DFT results

W(110) with Zr on 1/4 of the lattice sites of the first layer
functional: r2SCAN+rVV10
remark: the added element's arrangement is assumed
d-band centre of top-layer W relative to the Fermi level: 0.19 eV
d-band centre of top-layer Zr relative to the Fermi level: 1.60 eV

BH3 adsorbed on hydroxylated anatase TiO2(001), with 4.7 terminal OH per nm², coverage 0.78 per nm², intact
functional: RPBE-D3//r2SCAN+rVV10
remark: not checked against measurements; the real surface's reconstruction is left out; counts from the monomer, though the vapour can be largely dimers; at best metastable, as a reacted form is lower in r2SCAN+rVV10
adsorption energy (negative if bound): -1.08 eV

vapor-phase elimination of atomic Br from SiHBrI2 to give SiHI2
functional: r2SCAN-D4//ωB97X-D3(BJ)
remark: not checked against measurements
bond dissociation energy at 0 K: 3.65 eV

Mg and Nb co-doped wurtzite GaN (25% and 12.5% of cation sites, respectively), cell and ions relaxed to zero stress, single Ga30Mg12Nb6N48 SQS cell
functional: r2SCAN+rVV10
volume per cation site: 24.01 Å³
c/a ratio: 1.600
mean internal parameter u: 0.3811

orthorhombic (Pca2_1) Hf0.5Zr0.5O2(001) ferroelectric capacitor with Ti-terminated TiN(111) electrodes at zero bias, 8 cation planes thick, ordered alloy, rock-salt TiN strained to fit the film, abrupt single-domain model, polarization counted from cubic fluorite, with Ti in place of all the outermost cations at its top interface
functional: PBEsol on r2SCAN+rVV10 geometries
remark: not checked against measurements; sensitive to spin; such voltages were far off in lab checks, mostly with the wrong sign
built-in voltage (top electron barrier minus bottom, at zero displacement field): 0.30 V

gaseous RhCp(CO)(CNMe)⁺, doublet, cation of: carbonyl(cyclopentadienyl)(methyl isocyanide)rhodium
functional: ωB97X-D3(BJ)
shortest Rh-C distance (center to ligand): 1.940 Å
longest Rh-C distance (center to ligand): 2.248 Å
C-Rh-C angle: 95 degrees
smallest C-Rh-Cp angle: 130 degrees
largest C-Rh-Cp angle: 131 degrees

otherwise clean Si0.5Ge0.5(001)-2×1 with its in-plane lattice constant fixed to that of Si (strain −2.0%), reaction H* + H* → H2(g) (recombinative desorption) at neighbouring atoms of two dimers in one row (Ge-H and Ge-H), 2.36 nm² surface cell
functional: RPBE//r2SCAN+rVV10
remark: not checked against measurements; a state with two lone dangling bonds may have a lower, spin-polarized form; one random arrangement of the alloy
reaction energy (to the separated products): 0.47 eV
reaction energy (to the adsorbed products, before desorption): 0.50 eV
desorption energy of the gaseous product: -0.03 eV

initially bare Rh(111), after adsorbing 5.4 H per nm², 0.75 nm² cell
functional: r2SCAN+rVV10
remark: from a provisional projection; its electronic state is in doubt; r2SCAN+rVV10's magnetism here may be an artefact
mean H-Rh ICOHP (added H bonded to 3 Rh, in an fcc hollow): -1.64 eV
mean H-Rh bond order ICOBI (added H bonded to 3 Rh, in an fcc hollow): 0.24